monoclinic RbVCl₆ in C2/m, monoclinic / PBEsol / energy of formation -1.30 eV/atom
monoclinic TiVRh in P2/c, monoclinic, ε_biax = +1.5% in the (001) plane / r2SCAN / longest distance from V to its first shell of neighbours 3.339 Å / strain normal to the (001) plane -1.489 %